Simulation summary

| compound | space group | method | result |
|---|---|---|---|
| NbIrSn | F-43m | r²SCAN | rigidity modulus 78 GPa; modulus of elasticity 206 GPa |
| Li7TlAg32F40 | P4 | HSE06 | calculated band gap 1.24 eV |